When MoO<sub>2</sub>Cl<sub>2</sub> + HCOOH → MoO(HCOO)(OH)Cl<sub>2</sub> (addition, gas phase) is calculated with transition-state theory with Eckart tunneling on r2SCAN-D4//ωB97X-D3(BJ) (remark: not checked against measurements; may be far slower at low pressure), the log10 of the rate constant in cm³ molecule⁻¹ s⁻¹ (100 °C, high-pressure limit) is -15.2, the log10 of the rate constant in cm³ molecule⁻¹ s⁻¹ (200 °C, high-pressure limit) is -15.2, the log10 of the rate constant in cm³ molecule⁻¹ s⁻¹ (300 °C, high-pressure limit) is -15.1 and the log10 of the rate constant in cm³ molecule⁻¹ s⁻¹ (400 °C, high-pressure limit) is -15.0.
When a surface Ni atom (bonded to 5 Si, and to 2 C of the adsorbate; 0.1 Å above the adsorbate-free surface's top heavy atom) beside reacted Pt(MeCp)Me3 (split into C2H6Pt (on Ni and Si), C6H7 (on Ni and Si) and CH3 (on Si)) on clean NiSi(010) surface (indexed in Pnma with b as the shortest axis) (coverage 0.89 per nm²) is calculated with RPBE ΔSCF on r2SCAN+rVV10 geometries (remark: its lab check passed, but had no case like this; the thin slab distorts; the surface is metastable, as it has a lower form; its calibration, in a metal, may not carry over; other products may be lower), the core-level Ni 2p3/2 binding energy (from the Fermi level, calibrated to one measured line) is 852.81 eV.
We ran HSE06 on r2SCAN geometries on the metal with the most spin at an O vacancy (charge +1) in amorphous In-Ga-Zn oxide (In:Ga:Zn = 2:3:1) (remark: not checked against measurements; a learned potential made the glass; this method's Ga and In couplings were 30 to 70% too small in two measured radicals; the isotropic part lacks core polarization; such forms are almost never the stable ones; some sites may ionize in a larger cell) and found that its isotropic ⁶⁹Ga hyperfine coupling (mean over 18 sites where that is Ga) is 1866 MHz and its isotropic ⁶⁹Ga hyperfine coupling (lowest of 18 sites where that is Ga) is 818 MHz.
When an ordered monolayer of the phosphonic acid C11H26NO3P (R-PO(OH)2 → RPO3H* + H*, R = 11-aminoundecyl, H* on a surface anion) on bare GaN(10-10) is calculated with r2SCAN+rVV10 on rev-vdW-DF2 geometries (remark: not checked against measurements; a small difference, which magnifies errors; at one density or more, protons moved, so the layer isn't quite the equation's product), the reaction energy per added molecule (on going from 2.43 to 3.04 per nm², negative if favourable) is -6.9 eV and the reaction energy per added molecule (on going from 3.04 to 4.06 per nm², negative if favourable) is -2.9 eV.
We ran HSE06 on r2SCAN geometries on an O atom (bonded to 3 Ga; 3.98 Å from the defect) at an O vacancy (charge +2; the missing O was bonded to 1 In and 2 Ga; nearest metals In at 1.8 Å, Ga at 2.2 Å, Ga at 2.5 Å, In at 3.2 Å and Ga at 3.5 Å) in amorphous In-Ga-Zn oxide (In:Ga:Zn = 1:4:1) (remark: such values missed their lab check; a learned potential made the glass; includes a lasting rearrangement of the glass) and found that its quadrupole coupling C_Q of ¹⁷O is 5.69 MHz.
We ran HSE06 on a Sr–N defect pair (Sr<sub>Hf</sub>–N<sub>O</sub>) in ordered Hf<sub>0.5</sub>Zr<sub>0.5</sub>O<sub>2</sub> [Pc] (polar orthorhombic phase, Hf and Zr in alternate (001) planes, charge 0, spin 1/2, on the O site with 2 Hf and 1 Zr at a mean 2.11 Å, about C1 symmetry, nucleus: Sr with 7 O at 2.34 to 2.93 Å and 1 N at 2.70 Å, part of the defect, 2.7 Å from the atom with the most spin) (remark: the isotropic part lacks core polarization) and found that its isotropic ⁸⁷Sr hyperfine coupling a is 0.71 MHz and its axial ⁸⁷Sr hyperfine coupling b (A∥ = a + 2b) is -0.32 MHz.
When niobium cluster (n = 4) on a bare MgO(100) substrate (unreacted with the surface) is calculated with PBEsol (remark: the same calculation in r2SCAN+rVV10 missed its lab check), the energy of the heaped or upright form less the flat-lying form is 1.52 eV.
When inward diffusion of C at the Mo(100) surface (1.3 C atoms/nm², from its most stable site up to 2.15 Å deep to that 2.15 to 4.3 Å deep) is calculated with BEEF-vdW on rescaled rev-vdW-DF2 geometries (remark: the same calculation in rev-vdW-DF2 missed its lab check), the overall barrier (without zero-point energy) is 1.98 eV.